First-principles data

According to optB86b-vdW+U+SOC, the lutetium cobalt germanide LuCoGe₃ [I4mm] has a density of states within about 0.2 eV of the Fermi energy of 0.290 states/eV per atom.